Simulation summary

Q: What does hybrid DFT (HSE06) give for Si-site Ag (Ag_Si) in 3C-carborundum (space group F-43m)?
A: The nearest-neighbour distance d_NN of Ag (neighbour: C), charge +1 is 2.13 Å, the off-center displacement of Ag (charge state +1) is 0.01 Å, the nearest-neighbour distance d_NN of Ag (neighbour: C), charge 0 is 2.14 Å, the off-center displacement of Ag (charge state 0) is 0.01 Å, the nearest-neighbour distance d_NN of Ag (neighbour: C), charge -1 is 2.12 Å and the off-center displacement of Ag (charge state -1) is 0.04 Å.

Q: What does optB88-vdW//r2SCAN+rVV10 give for the reaction Hf(NEtMe)4 → C12H31HfN4* + H* (by C-H scission; Hf(NEtMe)4 = tetrakis(ethylmethylamido)hafnium) at a full inhibitor layer of acetic acid (bound by AcOH → C2H3O2* + ½ H2; 7.4 per nm²), less one molecule per cell, on bare W(110) (1.48 nm² cell) (remark: not checked against measurements; an unconfirmed saddle)?
A: The E_TS relative to the separated reactants is 1.32 eV, the activation barrier from the adsorbed state is 2.10 eV and the transition-state energy difference between the inhibited and uninhibited surfaces (inhibited − uninhibited, each at its best site) is 4.04 eV.